Computed values

At the OFR2 level, monoclinic Ti3MoSi4 (No. 6) (-4.5% (001) biaxial strain) shows a density of states within about 0.2 eV of the Fermi level of 0.579 states/eV per atom. At the rVV10 level, PdNb2S6 (C2/m) (+1.2% biaxial strain in the (010) plane) shows a density of states within about 0.2 eV of the Fermi level of 0.178 states/eV per atom, an energy relative to the unstrained cell of 2.035 meV/atom and a mean in-plane stress, positive in tension of 1.312 GPa. At the MN12-SX level, cubic YPt7 (No. 225) (remark: doubtful) shows a density of states within about 0.2 eV of the Fermi level of 0.691 states/eV per atom. At the MS2 level, hexagonal NbC2 (niobium dicarbide) (No. 191) shows a density of states within about 0.2 eV of the Fermi level of 0.439 states/eV per atom and a mean Fermi velocity of 8.197 10⁵ m/s. According to optB88-vdW, cubic IrIn4 (No. 229) (remark: doubtful) has a density of states within about 0.2 eV of the Fermi level of 0.899 states/eV per atom. According to PBEsol, tetragonal Mg4TiAg5 (No. 123) has a density of states within about 0.2 eV of the Fermi level of 0.448 states/eV per atom, a spin polarisation near the Fermi level of 9.83 % and a largest spin moment on one atom of 0.717 μB. According to r²SCAN, MgHg2SSe2 (P3m1) (on the lattice of MgCd2SSe2) has a density of states within about 0.2 eV of the Fermi level of 0.334 states/eV per atom. At the r²SCAN level, Ir2AgRu4 (Imm2) shows a density of states within about 0.2 eV of the Fermi level of 0.963 states/eV per atom. According to PBEsol, FeCdGe2As4 (I-4) has a density of states within about 0.2 eV of the Fermi level of 0.553 states/eV per atom, a spin polarisation near the Fermi level of -16.48 % and a largest spin moment on one atom of 2.335 μB. According to r2SCAN+rVV10, cubic Ti6AlSnC2 (No. 225) has a density of states within about 0.2 eV of the Fermi level of 0.690 states/eV per atom. At the LDA level, CuSnZn2O4 (Imm2) shows a density of states within about 0.2 eV of the Fermi level of 0.236 states/eV per atom. At the PBEsol level, orthorhombic RuIrO4 (No. 65) (+3% [010] uniaxial strain) shows a density of states within about 0.2 eV of the Fermi level of 0.501 states/eV per atom, an energy relative to the unstrained cell of 11.75 meV/atom and a uniaxial stress, positive in tension of 12.09 GPa. At the r2SCAN+D3(BJ) level, hexagonal YPd2Al3 (No. 191) shows a density of states within about 0.2 eV of the Fermi level of 0.392 states/eV per atom. According to LDA, monoclinic SnSTe (No. 10) has a density of states within about 0.2 eV of the Fermi level of 0.227 states/eV per atom. According to HSE06, cubic TaNb3B4 (No. 221) has a density of states within about 0.2 eV of the Fermi level of 0.139 states/eV per atom. At the r²SCAN level, Ca4Ag3Ge (R-3m) (at 4.5 GPa) shows a density of states within about 0.2 eV of the Fermi level of 0.400 states/eV per atom.